First-principles data

Within vdW-DF2, adsorbed AlCl₃ on bare Co(0001) (non-dissociative adsorption, θ = 1.19 nm⁻²) (remark: at best metastable, as a reacted form is lower in r2SCAN+rVV10) is found to have a shortest Al-Co bond length between adsorbate and surface of 2.40 Å. Within rev-vdW-DF2, Al(Me-AMD)I2 adsorbed on Al/Co-terminated CoAl(110) (Me-amd: N,N'-dimethylacetamidinate) (remark: an adsorbate has partly split) is found to have a minimum adsorbate–surface Al–Co distance of 2.40 Å, a nearest-neighbor distance from adsorbate Al to surface Al of 2.85 Å, a minimum adsorbate–surface I–Co distance of 2.57 Å, a minimum adsorbate–surface I–Al distance of 3.08 Å, a length of the Al–N bond in the adsorbed state of 1.93 Å and a longest intra-adsorbate C-N bond length of 1.45 Å. Within rev-vdW-DF2, AlCl₃ adsorbate on a clean CoSi₂(111) substrate ending in a Si/Co/Si trilayer (non-dissociative adsorption, θ = 0.91 nm⁻²) is found to have a shortest Al-Co bond length between adsorbate and surface of 2.38 Å.